First-principles data

hybrid DFT (HSE06) predicts that AcOH (R-3m) has a calculated widest band gap in the vicinity of the Fermi level of 4.425 eV and a calculated ε(lowest unoccupied) − ε(highest occupied) of 4.425 eV.

EAM (force field) predicts that TiW₂Al₉ (Fmmm, No. 69) has a B0 of 98 GPa.